Simulation summary

TiSiO4 in I4_1/a, no. 88, +4.5% uniaxial strain along [110] by DFT (PBEsol) (remark: doubtful) => effective mass of electrons 3.67 m₀